Calculated properties

compound & functional & remark & result \\
\hline
V_O+2H complex in a-GaZnO (Ga:Zn = 1:5) & HISS & a learned potential made the glass; not checked against measurements & standard deviation over sites of the transition level (+2/0) 0.40 eV; standard deviation over sites of the transition level (+2/0, after any downhill hop at each charge) 0.40 eV \\
an O vacancy in amorphous InGaZnO4 (cooled at 3 K/ps) & HSE06 (relaxed in HSE06) & a learned potential made the glass; not checked against measurements; the RPA puts such levels lower in energy; leaves out sites that trap nothing; some of its traps are shallow in r2SCAN, and may ionise in a larger cell & standard deviation over sites of the transition level (+2/0) 0.44 eV; standard deviation over sites of the transition level (+2/0, after any downhill hop at each charge) 0.33 eV; standard deviation over sites of the transition level (+2/0, with both charges kept at one site) 0.39 eV \\
O vacancy capturing one H in amorphous Ga-Zn-O (Ga:Zn = 5:1) & r2SCAN meta-GGA & a learned potential made the glass; not checked against measurements; the RPA puts such levels lower in energy & standard deviation over sites of the transition level (+1/-1) 0.27 eV; standard deviation over sites of the transition level (+1/-1, after any downhill hop at each charge) 0.23 eV \\
an O vacancy holding two H in amorphous In-Ga-Zn oxide (In:Ga:Zn = 2:1:1) & HSE06 hybrid DFT & a learned potential made the glass; not checked against measurements; the RPA puts such levels lower in energy & standard deviation over sites of the transition level (+2/0) 0.20 eV; standard deviation over sites of the transition level (+2/0, after any downhill hop at each charge) 0.26 eV \\